First-principles data

Calculations on Li2AgAl3O6 [C2/m] (-2.4% (001) biaxial strain, out-of-plane dimension fixed) with GGA-PBE yield a me* of 0.48 mₑ.

With DFT-LDA, we obtain for CsAgO [I4/mmm] a me* of 0.39 mₑ.

Calculations on CuPt-ordered InGaP2 [R3m] (+1.5% uniaxial strain along [0001], other dimensions held) with PW91 yield a me* of 0.05 mₑ. In the lab, InGaP2 (partially ordered, R3m) shows an electron mass of 0.08 m_e (film, from linear shift of interface free-electron to acceptor line in GaAs/InGaP2 heterostructure, magneto-photoluminescence).

Calculations on ZrP2S6 [Fdd2] (-2.4% biaxial strain in the (100) plane) with GGA-PBEsol (remark: doubtful) yield a me* of 2.11 mₑ.

Calculations on PbSi4C7 [P-6] with GFN1-xTB (tight binding) yield a me* of 0.21 mₑ.

Calculations on Mg3CdO4 [Pm-3m] (+2% (001) biaxial strain, out-of-plane dimension fixed) with GGA-PBEsol yield a me* of 0.24 mₑ.

With GGA-PBE, we obtain for Zn2ZrTiO6 [R-3] (ordering with R-3 symmetry, 100% of pairs unlike) (remark: doubtful) a me* of 3.12 mₑ.

Calculations on CdMnSe2 [Pm] (under biaxial strain of +2% in the (100) plane) with GGA-PBEsol yield a me* of 0.14 mₑ.

Calculations on CdZnW2O8 [P2] (under biaxial strain of -0.8% in the (100) plane) with PBEsol+U yield a me* of 1.83 mₑ.

With r²SCAN+D4, we obtain for Ag2TeO3 [C2/m] (-3% uniaxial strain along [100]) a me* of 1.02 mₑ.

Calculations on RbLiS2 [P3m1] with GGA-PBE yield a me* of 0.51 mₑ.

With r2SCAN meta-GGA, we obtain for boron nitride [P-6m2] (under biaxial strain of +4.5% in the (0001) plane) (remark: doubtful) a me* of 0.81 mₑ.